Simulation summary

We ran DFT-r2SCAN on TiNiP (P6̄2m) and found that its net magnetic moment is 0.1 μB/atom.